{"formula": "bixbyite indium(III) oxide", "sg": "Ia-3", "case": "Te_O defect, overall spin moment 1 μB when the defect charge is +3, 0 μB when it is +2, metastable arrangement when it is +3", "xc": "HISS", "remark": "it has rearranged away from the named sites; one charge is never the lowest (negative U); one vibration describes it poorly; such values missed their lab check", "Huang–Rhys S of the final charge state +3 after a vertical transition at the geometry of charge state +2": 58, "accepting-mode phonon energy ħΩ for charge state +3, along the +3/+2 configuration coordinate [meV]": 15, "Huang–Rhys S of the final charge state +2 after a vertical transition at the geometry of charge state +3": 87, "accepting-mode phonon energy ħΩ for charge state +2, along the +3/+2 configuration coordinate [meV]": 12, "luminescence band width at 0 K for capture of an electron by the defect with charge +3 [eV]": 0.35}
{"formula": "hydroxylated α-Al2O3(0001), with 15.3 bridging OH per nm²", "case": "reaction O-H* + Cu(acac)2 → O-Cu(acac)* + Hacac (first ligand exchange), 1.37 nm² cell", "xc": "r2SCAN+rVV10", "remark": "the saddle may be that of another motion", "d(H–O) at the TS (bond formed) [angstrom]": 0.98, "d(Cu–O) at the TS (bond formed) [angstrom]": 1.90, "R(O-H) in the transition-state geometry, bond broken [angstrom]": 2.13, "R(Cu-O) in the transition-state geometry, shorter of the two bonds broken [angstrom]": 2.08, "TS bond length of the longer of the two Cu–O bonds that are cleaved [angstrom]": 3.38, "lower bound on the magnitude of the imaginary frequency at the transition state [cm-1]": 76}
{"formula": "low-cristobalite SiO2(101) with 4.9 single silanol groups per square nanometre", "case": "reaction O-Fe(C5H5)* + H2O → O-Fe(OH)* + CpH (co-reactant's ligand exchange; following O-H* + FeCp2 → O-Fe(C5H5)* + CpH; the grafted Fe is bonded to one O and one OH of the surface), slab model with a 1.63 nm² lateral cell", "xc": "transition-state theory on ωB97M-V//r2SCAN+rVV10", "remark": "r2SCAN+rVV10 missed its lab check on barriers; the products lie above the transition state", "log10 of the number of barrier crossings per second per free site from the gas at 1 Torr, 100 °C": 3.3, "log10 of the number of barrier crossings per second per free site from the gas at 1 Torr, 200 °C": 3.0, "log10 of the number of barrier crossings per second per free site from the gas at 1 Torr, 300 °C": 2.8, "log10 of the number of barrier crossings per second per free site from the gas at 1 Torr, 400 °C": 2.7, "log10(k/s⁻¹) from an intermediate at 100 °C": 2.7, "log10(k/s⁻¹) from an intermediate at 200 °C": 4.8}
{"formula": "bare Ir(111) surface", "case": "Si atom (in a molecule with no bond to the surface; bonded to 3 H and N) of intact adsorbed SiH3(NiPr2), coverage 0.98 × 10¹⁴ cm⁻²", "xc": "PBEsol ΔSCF on r2SCAN+rVV10 geometries", "remark": "its lab check passed, but had no case like this; at best metastable, as a reacted form is lower; the hole is probably overscreened in this small cell", "binding energy of the Si 2p3/2 photoemission line (zero at the Fermi level, calibrated using one measured line) [eV]": 100.47}
{"formula": "amorphous Ga-Zn oxide (Ga:Zn = 1:2)", "case": "O atom (bonded to 2 Ga and 2 Zn at 1.84 to 2.37 Å), defect-free, quenched sample 5", "xc": "LAK on r2SCAN geometries", "remark": "such values missed their lab check; a learned potential made the glass", "electric quadrupole coupling constant C_Q of the O-17 nucleus [MHz]": 3.38}
{"formula": "W atom adsorbed on Si-terminated WSi2(101) (C11b phase)", "case": "most stable termination, unreconstructed", "xc": "RPBE", "remark": "the same calculation in r2SCAN missed its lab check on pure metals' adatoms; a lower path may exist; uses lower magnetic states in which it wasn't relaxed; this ideal face wouldn't be stable in equilibrium", "migration barrier perpendicular to [010] [eV]": 1.85}
{"formula": "4H-SiC(0001):H (1 H per top Si)", "case": "etch step (*C)SiH3 + *Si-H → *C-*Si + SiH4(g), where the two that stay were already bonded before the step (SiH4 leaving, with a neighbour's H; once the site has reacted with 2 H2), simulation box with 0.98 nm² in-plane area", "xc": "r2SCAN+rVV10", "remark": "on the hexagonally stacked one of this polytype's two terraces", "ZPE correction to E_a [eV]": -0.07}
{"formula": "Si0.5Ge0.5(100)-(2×1), with one H on each dimer atom, then modified (added O: 1.6 per nm²)", "case": "recoil ejection of SiO2 from the surface, kick along the outward normal to the group SiO2 as a whole with ligands that it shared with its neighbours, which has 1 Si-Si, 1 Si-Ge and 2 O-Si bonds to the surface and whose Si lies 2.70 Å below the highest atom, 1.22 nm² cell at 0 K", "xc": "RPBE on r2SCAN geometries", "remark": "not checked against measurements", "energy required to fully detach neutral SiO2 without re-optimisation of either fragment [eV]": 9.98}
{"formula": "amorphous In-Ga-Zn oxide (In:Ga:Zn = 10:1:1)", "case": "O atom (neighbours In at 2.13 Å (which has 5 O), In at 2.14 Å (5 O), In at 2.29 Å (5 O), In at 2.29 Å (5 O); 2.79 Å from the defect) at an O vacancy (charge +2; the missing O was bonded to 3 In and 1 Zn; nearest metals In at 2.0 Å, Zn at 2.2 Å, In at 2.2 Å, In at 2.9 Å and Zn at 3.1 Å)", "xc": "r2SCAN", "remark": "such values missed their lab check; a learned potential made the glass; includes a lasting rearrangement of the glass", "electric quadrupole coupling constant C_Q of the O-17 nucleus [MHz]": 2.39, "η (EFG)": 0.39}
{"formula": "alpha-Ga2O3", "sg": "R-3c", "case": "Ca on Ga's site", "xc": "HSE06", "nearest-neighbour distance d_NN of Ca (neighbour: O), charge +2 [angstrom]": 2.18, "Ca dopant offset from the lattice site at q = +2 [angstrom]": 0.19, "nearest-neighbour distance d_NN of Ca (neighbour: O), charge +1 [angstrom]": 2.12, "Ca dopant offset from the lattice site at q = +1 [angstrom]": 0.14, "nearest-neighbour distance d_NN of Ca (neighbour: O), charge -1 [angstrom]": 2.12, "Ca dopant offset from the lattice site at q = -1 [angstrom]": 0.16}
{"formula": "F on O's site in amorphous In-Zn oxide (In:Zn = 1:2)", "case": "at an O site originally bonded to Zn at 1.86 Å, Zn at 1.90 Å, Zn at 1.90 Å", "xc": "HSE06 (relaxed in HSE06)", "remark": "a learned potential made the glass; not checked against measurements; one site in one model", "Fermi level, counted upwards from the conduction band minimum, at which the ion takes two electrons and parts into a neutral O vacancy and a distant ion (charge +1) [eV]": 0.42}
{"formula": "regular Hf-O bond in the interfacial region of orthorhombic HfO2(100) on amorphous SiO2", "case": "0.6 Å into the orthorhombic HfO2 from interface 1, total charge 0, reaction: Hf-O + HF → Hf-F + H-O", "xc": "RPBE", "remark": "one path at one site in one model; not checked against measurements", "initial-state energy relative to the isolated neutral site and gas-phase HF [eV]": 0.09, "transition-state energy, E_TS, with the bare neutral site and HF in the gas phase as the energy zero [eV]": 0.66, "E_FS − E(site⁰) − E(HF, gas) [eV]": 0.39}
{"formula": "HZO (HfZrO4)", "sg": "Pc", "case": "Y_Zr-La_Zr associate, polar orthorhombic phase, Hf and Zr in alternate (001) planes, charge -1, spin 1/2, about C1 symmetry, nucleus: Hf with 7 O at 2.03 to 2.29 Å, 4.04 Å from the atom with the most spin", "xc": "HSE06", "remark": "this charge is never the stable one", "net spin within the atom's Voronoi cell [electrons]": 0.008, "l = 1 component of the spin population in the atom's PAW sphere [electrons]": 0.002, "d contribution to the site's PAW-sphere spin magnetisation [electrons]": 0.003}
{"formula": "bare, unpassivated (-111) surface of the monoclinic polymorph of ZrO2", "case": "Ti atom (bonded to 4 Cl, and to O of the surface) of intact adsorbed TiCl4, coverage 0.75 × 10¹⁴ cm⁻²", "xc": "r2SCAN ΔSCF on r2SCAN+rVV10 geometries", "remark": "not checked against measurements; less sure for a transition metal in a compound", "initial-state Ti 2p3/2 chemical shift referenced to Ti bonded to 4 Cl atoms in the free TiCl4 molecule [eV]": -0.26}
{"formula": "beta-silicon nitride", "case": "Vac_N-P_Si associate, 3-coordinate N site, mean N–Si bond length 1.74 Å, spin-only moments 0 μB (charge 0) and 1 μB (charge -1)", "xc": "r2SCAN", "remark": "one charge is never the lowest (negative U); this method missed its lab check", "transition level ε(0/1−) measured from the VBM [eV]": 3.55, "transition level ε(0/1−) measured down from the CBM [eV]": 1.44}
{"formula": "one carbon atom on free-standing monolayer hexagonal BN with a four-atom pore made by removing one N and its three neighbours", "case": "at its landing site", "xc": "rev-vdW-DF2 on r2SCAN+rVV10 geometries", "remark": "bonds of the sheet break open", "total magnetic moment μ_tot (spin contribution) [Bohr magnetons]": 2}
{"formula": "aqueous-phase [Cr(C2H5O7P2)(OH)(H2O)3]−", "case": "octahedral, quartet, ligand bound by 2 phosphoryl O, protonated at alcohol O and phosphoryl O; ligand, in any protonation state: 1-hydroxyethane-1,1-diphosphonate", "xc": "ωB97M-V/SMD//B3LYP-D4 with no outer waters", "minimum Cr–O(phosphoryl) Wiberg bond order": 0.46, "maximal Wiberg bond index from Cr to a ligand phosphoryl O atom": 0.50, "Wiberg index W_Cr–OH": 0.52, "lowest Cr–OH2 Wiberg bond index": 0.27, "max Wiberg BO for Cr–aqua bonds": 0.29}
{"formula": "In-Ga-O in the amorphous phase (In:Ga at. ratio 2:1)", "case": "O atom (bonded to 4 In; 3.98 Å from the defect) at an O vacancy holding one H (charge +1; as H on metal; the missing O was bonded to 3 In and 1 Ga; nearest metals In at 2.2 Å, In at 2.2 Å, In at 2.2 Å, Ga at 2.3 Å and Ga at 4.0 Å)", "xc": "HSE06 on r2SCAN geometries", "remark": "such values missed their lab check; a learned potential made the glass", "electric quadrupole coupling constant C_Q of the O-17 nucleus [MHz]": 1.60}
{"formula": "reaction Ti(N(CH3)2)2Cl2* → Ti(N(CH3)2)Cl2* + N(CH3)2* on Si-terminated C54-TiSi2(111) precovered with 8.8 Cl per nm²", "case": "slab area 1.36 × 10⁻¹⁴ cm² per cell", "xc": "optB88-vdW//rev-vdW-DF2", "remark": "the same calculation in rev-vdW-DF2 missed its lab check on clean surfaces' barriers; the surface itself rearranges; counts from the reactant's rearranged layer; the top may be too high, as its layer is in a higher form than the reactant's; the search may have missed a lower arrangement of the layer; may include a further rebuilding of the surface; DFT didn't follow the whole path; it binds differently on the clean surface", "change in transition-state energy from the clean surface, with both energies relative to the gas [eV]": 4.61}
{"formula": "elementary step SiHI* → SiH* + I* on the Si-terminated (210) surface of HfSi (cell with b < c < a)", "xc": "rev-vdW-DF2", "remark": "not checked against measurements", "ΔE_r (each adsorbed species calculated separately) [eV]": 0.02}
{"formula": "non-crystalline In–Ga–Zn oxide with [In]:[Ga]:[Zn] = 2:3:1", "case": "O atom (of a hydroxyl; neighbours Ga at 1.88 Å (which has 5 O), In at 2.21 Å (6 O); H at 0.971 Å; 0.97 Å from the defect) at interstitial H (charge +1; as a hydroxyl; nearest metals Ga at 2.4 Å, In at 2.4 Å, Zn at 2.5 Å, Ga at 2.6 Å and Ga at 2.9 Å)", "xc": "r2SCAN with half a core hole", "remark": "such values missed their lab check; a learned potential made the glass", "O K-edge absorption onset shift relative to the same atom without the defect [eV]": 2.31, "centre-of-gravity shift of the O K-edge absorption spectrum with respect to the same atom in the defect-free cell [eV]": 1.11}
{"formula": "molybdenum (Mo)", "sg": "Im-3m", "case": "Fe solute substituting for Mo at the 71° mixed dislocation with Burgers vector 1/2⟨111⟩, Burgers vector b = 1/2⟨111⟩, ξ = ⟨111⟩, glide on (110), linear defect density of 1 per 8.1 Å", "xc": "PBEsol", "remark": "the same calculation in r2SCAN missed its lab check in other metals", "defect–dislocation interaction energy, with attraction counted as positive [eV]": 1.04}
{"formula": "cassiterite (stannic oxide)", "case": "Pt_Sn defect, charge +1, spin 1/2, about D2h symmetry, nucleus: Sn with 6 O at 2.06 to 2.08 Å, 3.2 Å from the atom with the most spin, mean of 2 alike", "xc": "HSE06", "remark": "the isotropic part lacks core polarization", "smallest-magnitude principal value of the ¹¹⁹Sn hyperfine tensor [MHz]": 23.6, "¹¹⁹Sn HFC tensor principal value (second largest in magnitude) [MHz]": 24.3, "largest-magnitude principal value of the ¹¹⁹Sn hyperfine tensor [MHz]": 25.0}
{"formula": "nickel monoaluminide (NiAl)", "sg": "Pm-3m", "case": "random substitution of aluminum by titanium, 2.8 defects per 100 lattice sites, i.e. 6% of the Al sublattice", "xc": "LDA on PBEsol geometries", "DOS at E_F [states/(eV atom)]": 0.40}
{"formula": "In-Zn-O in the amorphous phase (In:Zn at. ratio 2:1)", "case": "O atom (neighbours Zn at 1.92 Å (which has 3 O), In at 2.06 Å (6 O), In at 2.09 Å (4 O); 2.63 Å from the defect) at an O vacancy (charge +2; the missing O was bonded to 3 In; nearest metals In at 2.4 Å, In at 2.5 Å, Zn at 2.8 Å, In at 3.2 Å and In at 3.4 Å), smeared by 1 eV, energy axis anchored to the peak position measured for ZnO", "xc": "r2SCAN with a full core hole", "remark": "not checked against measurements; a learned potential made the glass", "O K-edge XANES peak height (absolute cross section, peak 1 of 3) [Mb]": 0.96, "O K-edge XAS intensity at the top of peak 2 of 3 (as a cross section) [Mb]": 0.63, "O K-edge absorption cross section at the 3rd of 3 peaks [Mb]": 0.58}
{"formula": "interstitial In atom in the vicinity of the a-Al2O3/a-InGaZn4O7 interface", "case": "4.6 Å into the amorphous Al2O3 from interface 1, bonded to 5 O at charge +3, bonded to 1 Al + 3 O at charge +1", "xc": "HSE06", "remark": "one site in one model; one charge is only metastable; includes a wider rearrangement of the stack; not converged with the cell's size; this method missed its lab check", "ε(+3/+1) − E_VBM, a-Al2O3 [eV]": 2.97, "CTL (+3/+1) depth below the a-Al2O3 CBM [eV]": 2.47}
{"formula": "diffusion of the Al self-interstitial along the coincidence interface of NiAl(110) with O-terminated α-quartz SiO2(0001)", "case": "matched at 15:8 surface cells, rotated by 30°, SiO2 strained by 2.9% and 0.8%", "xc": "PBEsol", "remark": "the same calculation in r2SCAN missed its lab check; an idealized interface; the defect's lowest form includes an antisite, and might come apart", "lowest activation energy for migration along the boundary minus that in the bulk [eV]": 1.16, "migration barrier in the easiest direction minus the bulk's, plus the segregation energy [eV]": -4.92}
{"formula": "interstitial O atom in the vicinity of the a-Al2O3/a-InGa3Zn2O8 interface", "case": "5.8 Å into the amorphous InGa3Zn2O8 from interface 1, bonded to 1 O at charge +2, bonded to 1 Ga + 2 In + 1 Zn at charge -2, Fermi level at the VBM of amorphous InGa3Zn2O8, against O2 molecules", "xc": "r2SCAN", "remark": "one site in one model; the defect moves or rebonds away from this site; its depth differs with its charge; not checked against measurements", "E_form(q = -1) [eV]": 1.71, "E_form(q = -2) [eV]": 2.02}
{"formula": "thermal ALD of Ru on Ru(0001) from Ru(cod)(CO)3, then O2, then NH3", "case": "doses: 10 Pa for 2 s then 100 Pa for 10 s then 100 Pa for 10 s, with 5 s purges, cod: 1,5-cyclooctadiene", "xc": "a mean-field microkinetic model on optB88-vdW//rev-vdW-DF2 (worse than guessing on published processes)", "remark": "this model missed its lab check; the model has no sink for the precursor's carbon, so any that stays limits growth; near this end, the cycles swing, perhaps falsely, and their mean is taken", "bottom of the ALD process temperature window, scan of 50–400 °C [°C]": 400}
{"formula": "Ni at the coincidence boundary between Cu (111) and hexagonal wurtzite AlN (000-1) terminated by N", "case": "solute coverage 1 atom per 0.72 nm², 13:9 coincidence cell, 13.9° rotation, AlN strained -2.2% and -2.2%", "xc": "RPBE", "remark": "the same calculation in r2SCAN missed its lab check; an idealized interface, with no sites tried inside the AlN; the cell's two interfaces act on each other across the thin layer; the conductor would break within itself first; the fracture surfaces are metastable; includes a transfer of charge that parted faces wouldn't have", "Rice-Wang change in cleavage work per impurity atom (negative when embrittling), impurity left on the AlN side of the cleaved interface [eV]": -0.77}
{"formula": "a free-standing (101) film of 6 cation layers cut from anatase (I41/amd) TiO2", "case": "2×1 cell, bare, doped with 2 Nd for Ti and 1 O vacancy per 39 Å² cell, dopants in the second cation layer", "xc": "r2SCAN+rVV10", "remark": "not checked against measurements; includes a move of the O vacancy to the surface; the k-mesh can miss a band edge; 4f levels left out", "E_vac − E_VBM at the surface closest to the dopants [eV]": 7.46, "ionization energy I of the face farther from the dopants [eV]": 7.71, "electron affinity E_ea of the film face nearer the dopant atoms [eV]": 4.68, "E_EA at the face opposite the dopant side [eV]": 4.93, "theoretical E_gap (counting any surface states) [eV]": 2.8}
{"formula": "the reaction Zr(CH3)* + H* → Zr* + CH4* on Al-terminated D023-ZrAl3(110)", "xc": "harmonic transition-state theory on RPBE//rev-vdW-DF2", "remark": "the saddle is only one stage's, and another may be higher; a lower minimum lies just before the saddle; DFT didn't follow the whole path", "200 °C forward rate constant per site at unit coverages, log10(k/s⁻¹)": 5.7, "300 °C forward rate constant per site at unit coverages, log10(k/s⁻¹)": 6.8, "400 °C forward rate constant per site at unit coverages, log10(k/s⁻¹)": 7.6}